Q: What does r2SCAN+rVV10 give for C12H17NO2S4 (P-1)?
A: The hole effective mass along [110] is 4.0 m_e, the hole effective mass along a direction 11° from [1−10] is 8.1 m_e and the hole effective mass perpendicular to the ab plane is 43 m_e.

Task: estimate the r2SCAN+rVV10 result for monoclinic Ga₂AlAsTe₃ (#8).
Answer: hole effective mass along the b axis 0.21 m_e, hole effective mass at 6 degrees from the direction perpendicular to the ab plane 1.2 m_e and effective mass of holes at 6° to the a-axis 10 m_e

Task: estimate the r2SCAN+rVV10 result for rhombohedral La₂GeI₂ (#166).
Answer: effective hole mass parallel to the ab plane 0.84 m_e and hole effective mass along c 16 m_e

Task: estimate the r2SCAN+U result for triclinic Mn(PO₄)F (#2).
Answer: hole effective mass m_h* at 25° from the b* axis 2.0 m_e, hole effective mass along a direction 8° from [11−1] 3.8 m_e and hole effective mass at 19° from the a* axis 13 m_e

Task: estimate the r²SCAN result for tetragonal GdTbZn₂As₂O₂ (#99).
Answer: effective hole mass parallel to the ab plane 0.29 m_e and hole effective mass along c 1.9 m_e

Q: What does r2SCAN+rVV10 give for hexagonal GdYH₂I₄ (#187)?
A: The effective hole mass parallel to the ab plane is 1.4 m_e and the hole effective mass along c is 0.92 m_e.

Task: estimate the r2SCAN+rVV10 result for hexagonal Ba₂CuAgSb₂ (#187).
Answer: effective hole mass parallel to the ab plane 0.13 m_e and hole effective mass along c 0.67 m_e

Task: estimate the r²SCAN result for rhombohedral KRh(SeO₄)₂ (#148).
Answer: effective hole mass parallel to the ab plane 17 m_e

Q: What does r²SCAN give for rhombohedral NaCd₄P₃ (#166)?
A: The effective hole mass parallel to the ab plane is 0.40 m_e and the hole effective mass along c is 1.6 m_e.

Task: estimate the r2SCAN+rVV10 result for tetragonal AgAl₃As₂Te₂ (#115).
Answer: effective hole mass parallel to the ab plane 0.48 m_e

Task: estimate the r2SCAN+rVV10 result for orthorhombic AgBiSnS₄ (#74).
Answer: hole effective mass along c 0.68 m_e, hole effective mass along the b axis 2.1 m_e and hole effective mass along a 4.2 m_e

Q: What does r2SCAN+rVV10 give for CdIBr2 (P-1)?
A: The effective mass of holes at 11° to the a-axis is 1.3 m_e, the hole effective mass m_h* at 11° from [010] is 3.6 m_e and the hole effective mass perpendicular to the ab plane is 34 m_e.